Simulation summary

silicon (Si), (Ge_Si–Si_i) defect complex, charge -1, spin 1/2, about Cs symmetry, nucleus: Si with 4 Si at 2.35 to 2.36 Å, 4.33 Å from the atom with the most spin, mean of 2 alike; DD-PBE0 on HSE06 geometries (remark: probably depends on the cell's size; sensitive to the k-mesh); net spin on the atom (in its Voronoi cell): 0.025 electrons